Calculated properties

Q: What does r2SCAN meta-GGA give for the magnesium osmium oxide MgOs2O6 (space group C2/m, No. 12)?
A: The V/N is 10.8 Å3/atom.